Computed values

Q: What does r²SCAN give for a (110)-oriented surface of ZrTiCoPd (P4mm, tetragonal) (slab thickness = 6.3 Å)?
A: The N(E) within ~0.2 eV of E_F is 0.940 states/eV per atom.

Task: estimate the r2SCAN+rVV10 result for the (100) surface of Ti3Ga (Pmmn) (4.6 Å film).
Answer: N(E) within ~0.2 eV of E_F 1.583 states/eV per atom

Q: What does GGA-PBEsol give for a (100)-oriented surface of Ir3Rh (I4/mmm, tetragonal) (slab thickness = 3.8 Å)?
A: The N(E) within ~0.2 eV of E_F is 1.950 states/eV per atom.

Task: estimate the r²SCAN result for a (11-20)-oriented surface of Mg2PdAl (P6_3/mmc, hexagonal) (slab thickness = 10.9 Å).
Answer: N(E) within ~0.2 eV of E_F 0.482 states/eV per atom

Q: What does HSE06+D3(BJ) give for Ta2CrS5Se (Cm, monoclinic)?
A: The N(E) within ~0.2 eV of E_F is 0.223 states/eV per atom, the spin polarization near E_F is -100 % and the highest spin magnetic moment among all atomic sites is 2.634 Bohr magnetons.

Task: estimate the GGA-PBEsol result for the (10-10) surface of Cu2FeAlO4 (P-3m1) (7.3 Å film) (remark: doubtful: the run may have ended in a false, metastable or unconverged electronic or spin state).
Answer: N(E) within ~0.2 eV of E_F 0.294 states/eV per atom, spin polarization near E_F -89.50 % and highest spin magnetic moment among all atomic sites 2.471 Bohr magnetons

Q: What does AM05 give for the (100) surface of HfPdCu (I4mm) (8.4 Å film)?
A: The N(E) within ~0.2 eV of E_F is 0.730 states/eV per atom.

Q: What does MS-PBEl give for a (010)-oriented surface of La5FeAg2 (Pbam, orthorhombic) (slab thickness = 6.1 Å) (remark: doubtful)?
A: The N(E) within ~0.2 eV of E_F is 1.029 states/eV per atom.